{"formula": "TiNi2Si2", "sg": "I4/mmm, No. 139", "case": "V_{Ni}^0, 25-atom supercell, referenced to the pure elements", "xc": "r2SCAN meta-GGA", "ΔEf [eV]": 1.2}